Computed values

| Crystal | System | Functional | Remark | Result |
|---|---|---|---|---|
| nitrogen vacancy near the Si$_3$N$_4$/Si(001) interface | interface 2, depth 2.3 Å into a-Si$_3$N$_4$, 3 silicon neighbors | HSE | one site in one model; includes a wider rearrangement of the stack; the carrier is trapped on other atoms nearby; its rebonding leaves an atom further out short of a bond; this method missed its lab check | +1/0 CTL with respect to the VBM of Si 0.74 eV; E$_{CBM}$(Si) − ε(+1/0) 0.38 eV; defect level (+1/0) above E$_V$ of a-Si$_3$N$_4$ 2.23 eV; separation between the amorphous Si$_3$N$_4$ conduction-band edge and the +1/0 trap level, E$_C$ − E$_t$ 2.21 eV; 0/-1 CTL with respect to the VBM of Si 0.86 eV; E$_{CBM}$(Si) − ε(0/-1) 0.26 eV |
| oxygen vacancy near the SiO$_2$/Si(110) interface | interface 1, depth 4.3 Å into a-SiO$_2$, 2 silicon neighbors | r²SCAN | one site in one model; one charge is only metastable; the same calculation in HSE06 missed its lab check | +2/+1 CTL with respect to the VBM of Si -0.63 eV; +2/0 CTL with respect to the VBM of Si -1.64 eV; +1/0 CTL with respect to the VBM of Si -2.64 eV |
| O interstitial near the interfaces of a HfO$_2$/SiO$_2$/Si(110) gate stack | 1.6 Å into the amorphous HfO2 from interface 3, the second interface of SiO2 with HfO2, bonded to 2 Hf + 1 O at charge 0, bonded to 3 Hf at charge -2 | HISS | one site in one model; a metastable level in HSE06; its depth differs with its charge; the same calculation in HSE06 missed its lab check | 0/-1 CTL with respect to the VBM of Si 0.12 eV |
| an O vacancy near the interface of Hf0.5Zr0.5O2/SiO2 on Si(001) | 2.7 Å into the amorphous Hf0.5Zr0.5O2 from interface 2, the first interface of SiO2 with Hf0.5Zr0.5O2, at a site bonded to 1 Hf + 2 Zr | HISS | one site in one model; includes a wider rearrangement of the stack; not converged with the cell's size; a lower structure may be missing; the same calculation in HSE06 missed its lab check | +2/0 CTL with respect to the VBM of Si 1.04 eV |